Calculated properties

rhombohedral MoRuCoAl9 (space group R3), Ni incorporated on the Co sublattice, 1 in 4 / PBEsol / near-Fermi-level density of states (DOS, window half-width ≈ 0.4 eV): 0.377 states/eV per atom / spin polarisation in the vicinity of the Fermi level: -27.75 % / maximum local spin moment: 0.932 μ_B
hexagonal Be2Hf(11-20) surface (space group P6/mmm), 5.7 Å film / HSE06 / work function Φ: 4.43 eV
tetragonal SrRuZnP(100) surface (space group P4/nmm), 11.8 Å film / vdW-DF-C09 (remark: doubtful: it includes the strain energy of another functional's geometry) / γ_surf: 1.06 J m-2
rhombohedral Ti2GaC (space group R-3m), neutral C monovacancy, 28-atom cell / r2SCAN+SOC / near-Fermi-level density of states (DOS, window half-width ≈ 0.4 eV): 0.484 states/eV per atom
gamma-trititanium pentoxide (space group C2/c), F incorporated on the O sublattice (site 1 of 3), 1 in 20 / GFN1-xTB (tight binding) (remark: doubtful: the average over energy may be far from the value at the Fermi level itself, and can even change the other way) / near-Fermi-level density of states (DOS, window half-width ≈ 0.4 eV): 1.413 states/eV per atom
LaTe2S, neutral La vacancy in a sheet, 32-atom cell / HISS / near-Fermi-level density of states (DOS, window half-width ≈ 0.4 eV): 0.230 states/eV per atom
cubic Ba2TiSnO6 (space group Fm-3m), neutral Ti monovacancy, 40-atom cell / HLE16 / net spin magnetization integrated over the cell: 4.002 μ_B / maximum local spin moment: 0.395 μ_B
Ag3GaAl2 (space group Pmmn), neutral Al vacancy, 24-atom cell / PBEsol / near-Fermi-level density of states (DOS, window half-width ≈ 0.4 eV): 0.285 states/eV per atom